First-principles data

compound, case, theory, remark, ¹⁷O quadrupole coupling C_Q (eQV_zz/h) [MHz], electric field gradient asymmetry parameter
amorphous InGaZnO4 (cooled at 3 K/ps), "O atom (bonded to 2 In and 2 Zn; 3.59 Å from the defect) at interstitial H (charge -1; as a hydroxyl; nearest metals Zn at 2.3 Å, Zn at 2.5 Å, In at 2.6 Å, In at 2.6 Å and Ga at 3.0 Å)", r2SCAN meta-GGA, "such values missed their lab check; a learned potential made the glass; it may ionize in a larger cell; metals trap two of the electrons, and in HSE06 such forms are almost never as stable as charge +1", -3.22, 0.59